Simulation summary

formula & space group & system & theory & remark & result \\
\hline
GdCuO$_{3}$ & R-3c, #167 & - & r²SCAN+U+rVV10 & - & calculated density 8.30 g/cc; ΔE vs. competing phases 71 meV/atom \\
NaMo$_{3}$B$_{8}$ & C2/m, #12 & - & r²SCAN & - & calculated density 6.21 g/cc; cohesive energy 5.88 eV atom⁻¹; electronic DOS g(E$_{F}$) 0.233 per eV per atom \\
BeSiN$_{2}$ & Pca2$_{1}$, #29 & - & GW (G0W0 from r²SCAN) & - & computed bandgap 7.7 eV \\
WMo3Se8 & P-6m2 & (0001) surface & r²SCAN+rVV10 & - & depth of the conduction band minimum below the vacuum level in semilocal DFT 4.20 eV; semilocal ionisation potential IP = E$_{vac}$ − E$_{V}$ 4.96 eV \\
BiBO3 & P213 & (211) surface & r²SCAN & perhaps lowered by a distortion & γ$_{surf}$ 0.5 J/m2 \\
Sr$_{2}$PtBON & P4/nmm, #129 & - & r²SCAN+rVV10 & - & net spin moment 0.0 μB per atom \\
MoCd$_{8}$As$_{15}$ & P1, #1 & - & r²SCAN+rVV10 & - & net spin moment 0.0 μB per atom \\
BiInS$_{3}$ & P2$_{1}$/m, #11 & (100) facet & r²SCAN+rVV10 & - & IP 6.3 eV \\
K4Pd2GeSi9S24 & P4/n & - & r²SCAN & - & calculated density 2.25 g/cc; ΔE vs. competing phases 13 meV/atom; cohesive energy 4.08 eV atom⁻¹ \\
YAc8Sc7O24 & P-1 & (01-1) surface & r²SCAN & - & γ$_{surf}$ 1.2 J/m2 \\
Ta$_{3}$Co$_{2}$Au$_{2}$ & I4/mmm, #139 & - & r²SCAN & - & volume per atom 16 Å³ per atom \\
Cu$_{2}$Mn$_{3}$(AsO$_{4}$)$_{3}$ & C2/c, #15 & - & r²SCAN+U & - & volume per atom 13 Å³ per atom \\